Calculated properties

## Lu2Si4TaNbO16 (space group P-4m2)
LDA results
remark: doubtful: it includes the strain energy of another functional's geometry
excess enthalpy over a mechanical mixture of I-4m2 LuSi2NbO8 and I-4m2 LuSi2TaO8: 0.054 meV per atom